| Formula | Space group | Method | Calculated electronic band gap [eV] |
|---|---|---|---|
| La2Cu2O5 | Pbam | HSE06 hybrid DFT | 0.00 |